Calculated properties

compound	space group	case	theory	remark	result	experimental value
Zn3Si2GeN6	P31m, #157	substitutional Ga impurity at the Si site (GaSi), sublattice concentration 1/6	DFT (r2SCAN)	doubtful: the moment doesn't fit the electron count, so bands are partly filled on this k-mesh	calculated maximum gap around the Fermi energy 0.592 eV; calculated E_LUMO − E_HOMO 0.000 eV	-
InGaO3 (indium gallium oxide)	R-3, #148	-	HSE06@PBE	-	calculated minimum direct energy gap 3.474 eV	InGaO3 (β-Ga2O3 type, C2/m): band gap = 3.3 eV (approximate)
CdHg5S5Se	P3m1, #156	substitutional N impurity at the S site (NS) (site 3 of 5), sublattice concentration 1/15	PET-OMat-S (machine-learned potential)	-	substitution energy 3.32 eV	-
nickel oxide	R-3m, #166	neutral interstitial Li (Li_i), 28-atom simulation cell	DFT-PBEsol	-	largest host-atom relaxation distance 0.280 Å	-
ordered Sb2Se0.5Te2.5	P2/m, #10	-	r²SCAN+D3(BJ)	-	volume per atom 31.8 Å^3/atom	-
CuPt-ordered In0.5Ga0.5Sb	-	(11-20) slab, 9.1 Å slab	DFT-PBE	-	surface energy per unit area 0.36 J/m2	-
dimanganese arsenide	P4/nmm, #129	-	DFT-PBEsol	-	a-axis length 3.547 Å; c 6.246 Å	a = 3.76, c = 6.27 Å (Cu2Sb type)
NbWSe4 (niobium tungsten selenide)	P-6m2, #187	substitutional vanadium impurity at the W site, sublattice concentration 1/4	r²SCAN+D3(BJ)	-	substitution energy -0.33 eV	-